With r2SCAN, we obtain for a Ga atom (neighbours O at 1.83, 1.85, 1.88 and 1.93 Å; nearest metal Zn at 3.10 Å; 2.61 Å from the defect) at interstitial H (charge 0; as H on metal; nearest metals Zn at 1.7 Å, Zn at 1.8 Å, Ga at 2.6 Å, Ga at 3.3 Å and Zn at 3.3 Å) in amorphous InGaZnO4 of low density (5.53 g/cm³) (remark: a learned potential made the glass; this method's Ga and In couplings were 30 to 70% too small in two measured radicals; the isotropic part lacks core polarization; this form is never the stable one in HSE06) an a_iso for ⁶⁹Ga of -22.5 MHz, a ⁶⁹Ga principal hyperfine coupling (smallest in magnitude) of -21.4 MHz, a principal ⁶⁹Ga HFCC (middle in magnitude) of -22.6 MHz and a largest-magnitude principal value of the ⁶⁹Ga hyperfine tensor of -23.4 MHz.